First-principles data

Task: estimate the HSE06 hybrid DFT result for the Y(Zr)–H(i) complex in monoclinic zirconia (charge +1, spin 1/2, about C1 symmetry, nucleus: O with 3 Zr at 2.14 to 2.17 Å and 1 O at 2.31 Å, 2.31 Å from the atom with the most spin) (remark: a lower, rearranged state exists).
Answer: isotropic hyperfine interaction with the oxygen-17 nucleus -58.1 MHz, axial component of the ¹⁷O hyperfine tensor, (A∥ − A_iso)/2 -69.1 MHz, nuclear quadrupole coupling constant of ¹⁷O -7.17 MHz, nuclear quadrupole coupling asymmetry η 0.20, net spin within the atom's Voronoi cell 0.434 electrons and local s-channel spin population (PAW-sphere projection) 0.010 electrons

Q: What does DD-PBE0 on HSE06 geometries give for the Pt(Mg) defect in rock-salt magnesium oxide (charge -1, spin 1/2, about D4h symmetry, nucleus: O with 5 Mg at 1.99 to 2.13 Å and 1 Pt at 2.25 Å, 2.25 Å from the atom with the most spin, mean of 4 alike)?
A: The isotropic hyperfine interaction with the oxygen-17 nucleus is -63.7 MHz, the axial component of the ¹⁷O hyperfine tensor, (A∥ − A_iso)/2 is -11.4 MHz, the nuclear quadrupole coupling constant of ¹⁷O is -2.33 MHz and the net spin within the atom's Voronoi cell is 0.068 electrons.

Q: What does HSE06 hybrid DFT give for Bi on Al's site in alpha-Al2O3 (charge -1, spin 1/2, about C3 symmetry, nucleus: O with 3 Al at 1.80 to 1.91 Å, 2.6 Å from the atom with the most spin, mean of 3 alike)?
A: The isotropic hyperfine interaction with the oxygen-17 nucleus is -53.7 MHz, the axial component of the ¹⁷O hyperfine tensor, (A∥ − A_iso)/2 is -7.18 MHz, the nuclear quadrupole coupling constant of ¹⁷O is 3.07 MHz, the nuclear quadrupole coupling asymmetry η is 0.76, the net spin within the atom's Voronoi cell is 0.059 electrons and the local s-channel spin population (PAW-sphere projection) is 0.006 electrons.

Q: What does PBEsol on HSE06 geometries give for the Cu(Hf) defect in hafnium silicate (HfSiO4) [I4_1/amd] (charge -2, spin 1/2, about C2v symmetry, nucleus: O with 1 Si at 1.61 Å, 1 Cu at 2.11 Å and 1 Hf at 2.17 Å, 2.11 Å from the atom with the most spin, mean of 2 alike)?
A: The isotropic hyperfine interaction with the oxygen-17 nucleus is -37.7 MHz, the axial component of the ¹⁷O hyperfine tensor, (A∥ − A_iso)/2 is -8.45 MHz and the net spin within the atom's Voronoi cell is 0.051 electrons.

Q: What does HSE06 hybrid DFT give for the Tc(Sn) defect in cassiterite (tin dioxide) (charge +2, spin 1/2, about D2h symmetry, nucleus: O with 1 Tc at 1.93 Å and 2 Sn at 2.14 to 2.17 Å, 1.93 Å from the atom with the most spin, mean of 4 alike)?
A: The isotropic hyperfine interaction with the oxygen-17 nucleus is 0.64 MHz, the axial component of the ¹⁷O hyperfine tensor, (A∥ − A_iso)/2 is -6.67 MHz, the nuclear quadrupole coupling constant of ¹⁷O is 3.00 MHz, the nuclear quadrupole coupling asymmetry η is 0.58, the net spin within the atom's Voronoi cell is 0.026 electrons and the PAW-sphere p spin population of the atom is 0.004 electrons.

Q: What does DD-PBE0 on HSE06 geometries give for the Mg(Ti)–Mg(Ti) complex in rutile titanium dioxide (charge -1, spin 1/2, about C1 symmetry, nucleus: O with 1 O at 1.32 Å, 1 Mg at 2.07 Å and 1 Ti at 2.16 Å, with the most spin) (remark: this charge is never the stable one)?
A: The isotropic hyperfine interaction with the oxygen-17 nucleus is -33.3 MHz, the axial component of the ¹⁷O hyperfine tensor, (A∥ − A_iso)/2 is -80.1 MHz and the net spin within the atom's Voronoi cell is 0.460 electrons.

Task: estimate the DD-PBE0 on HSE06 geometries result for the Mg(Hf)–Si(Hf) complex in monoclinic hafnium oxide [P2_1/c] (charge -1, spin 1/2, about C1 symmetry, nucleus: O with 1 Si at 1.83 Å and 2 Hf at 2.10 to 2.11 Å, 2.47 Å from the atom with the most spin) (remark: this charge is never the stable one).
Answer: isotropic hyperfine interaction with the oxygen-17 nucleus -3.17 MHz, axial component of the ¹⁷O hyperfine tensor, (A∥ − A_iso)/2 -3.36 MHz, nuclear quadrupole coupling constant of ¹⁷O -2.88 MHz and net spin within the atom's Voronoi cell 0.017 electrons

Task: estimate the HSE06 hybrid DFT result for the Hf(Si)–S(O) complex in alpha-quartz silica (charge -1, spin 1/2, about C1 symmetry, nucleus: O with 2 Si at 1.60 to 1.64 Å, 3.46 Å from the atom with the most spin) (remark: this charge is never the stable one).
Answer: isotropic hyperfine interaction with the oxygen-17 nucleus -92.8 MHz, axial component of the ¹⁷O hyperfine tensor, (A∥ − A_iso)/2 -3.90 MHz, nuclear quadrupole coupling constant of ¹⁷O -5.23 MHz, nuclear quadrupole coupling asymmetry η 0.06, net spin within the atom's Voronoi cell 0.068 electrons and local s-channel spin population (PAW-sphere projection) 0.010 electrons

Q: What does PBEsol on HSE06 geometries give for the Ga(Hf)–H(i) complex in ordered Hf0.5Zr0.5O2 [Pc] (polar orthorhombic phase, Hf and Zr in alternate (001) planes, charge +1, spin 1/2, about C1 symmetry, nucleus: O with 1 Hf at 2.02 Å, 1 Zr at 2.14 Å and 1 O at 2.27 Å, with the most spin) (remark: a lower, rearranged state exists)?
A: The isotropic hyperfine interaction with the oxygen-17 nucleus is -25.3 MHz, the axial component of the ¹⁷O hyperfine tensor, (A∥ − A_iso)/2 is -73.3 MHz, the nuclear quadrupole coupling constant of ¹⁷O is -7.59 MHz and the net spin within the atom's Voronoi cell is 0.476 electrons.

Q: What does PBEsol on HSE06 geometries give for the Ca(Y)–N(O) complex in cubic yttrium oxide [Ia-3] (charge -1, spin 1/2, on the Y site with 6 O at a mean 2.28 Å, about C1 symmetry, nucleus: O with 3 Y at 2.21 to 2.29 Å and 1 Ca at 2.38 Å, 3.1 Å from the atom with the most spin)?
A: The isotropic hyperfine interaction with the oxygen-17 nucleus is -1.76 MHz, the axial component of the ¹⁷O hyperfine tensor, (A∥ − A_iso)/2 is -2.92 MHz, the nuclear quadrupole coupling constant of ¹⁷O is -0.98 MHz and the net spin within the atom's Voronoi cell is 0.017 electrons.

Task: estimate the DD-PBE0 on HSE06 geometries result for La on Zr's site next to Y on Zr's site in ZrSiO4 [I41/amd] (charge 0, spin 1, about C1 symmetry, nucleus: O with 1 Si at 1.65 Å and 2 Zr at 2.12 to 2.89 Å, with the most spin) (remark: the defect's images may have set the spin's place).
Answer: isotropic hyperfine interaction with the oxygen-17 nucleus -27.3 MHz, axial component of the ¹⁷O hyperfine tensor, (A∥ − A_iso)/2 -47.8 MHz, nuclear quadrupole coupling constant of ¹⁷O -9.83 MHz and net spin within the atom's Voronoi cell 0.586 electrons

Task: estimate the PBEsol on HSE06 geometries result for the N(O)–Y(La) complex in hexagonal lanthanum oxide [P-3m1] (charge 0, spin 1/2, on the O site with 6 La at a mean 2.73 Å, about Cs symmetry, nucleus: O with 4 La at 2.36 to 2.40 Å, 3.1 Å from the atom with the most spin).
Answer: isotropic hyperfine interaction with the oxygen-17 nucleus -0.76 MHz, axial component of the ¹⁷O hyperfine tensor, (A∥ − A_iso)/2 -2.16 MHz, nuclear quadrupole coupling constant of ¹⁷O -0.27 MHz and net spin within the atom's Voronoi cell 0.014 electrons

Q: What does DD-PBE0 on HSE06 geometries give for Zr on In's site next to interstitial F in bixbyite In2O3 [Ia-3] (charge +1, spin 1/2, on the In site with 6 O at a mean 2.19 Å, about C1 symmetry, nucleus: O with 2 In at 2.13 to 2.33 Å, 1 Zr at 2.14 Å and 1 F at 2.23 Å, with the most spin) (remark: a lower, rearranged state exists)?
A: The isotropic hyperfine interaction with the oxygen-17 nucleus is -51.0 MHz, the axial component of the ¹⁷O hyperfine tensor, (A∥ − A_iso)/2 is -126 MHz, the nuclear quadrupole coupling constant of ¹⁷O is -12.8 MHz and the net spin within the atom's Voronoi cell is 0.829 electrons.

Q: What does DD-PBE0 on HSE06 geometries give for a vanadium dopant on a silicon site in sinoite (disilicon dinitride oxide) (charge -1, spin 1, about C1 symmetry, nucleus: O with 1 Si at 1.59 Å and 1 V at 1.81 Å, 1.81 Å from the atom with the most spin)?
A: The isotropic hyperfine interaction with the oxygen-17 nucleus is 4.66 MHz, the axial component of the ¹⁷O hyperfine tensor, (A∥ − A_iso)/2 is -0.87 MHz, the nuclear quadrupole coupling constant of ¹⁷O is -2.63 MHz and the net spin within the atom's Voronoi cell is 0.024 electrons.

Q: What does HSE06 hybrid DFT give for the Ni(Zn) defect in zincite (zinc oxide) (charge 0, spin 1, about Cs symmetry, nucleus: O with 4 Zn at 1.97 to 1.98 Å, 4.95 Å from the atom with the most spin)?
A: The isotropic hyperfine interaction with the oxygen-17 nucleus is -0.72 MHz, the axial component of the ¹⁷O hyperfine tensor, (A∥ − A_iso)/2 is -0.20 MHz, the nuclear quadrupole coupling constant of ¹⁷O is -0.09 MHz, the net spin within the atom's Voronoi cell is 0.002 electrons and the PAW-sphere p spin population of the atom is 0.001 electrons.

Task: estimate the r2SCAN on HSE06 geometries result for Se on O's site in β-Ga2O3 [C2/m] (charge +1, spin 1/2, on the O site with 3 Ga at a mean 1.91 Å, about C1 symmetry, nucleus: O with 3 Ga at 1.88 to 2.03 Å, 2.56 Å from the atom with the most spin) (remark: this charge is never the stable one; in a test radical the isotropic part was over 25% off the all-electron value).
Answer: isotropic hyperfine interaction with the oxygen-17 nucleus -84.5 MHz and axial component of the ¹⁷O hyperfine tensor, (A∥ − A_iso)/2 -35.9 MHz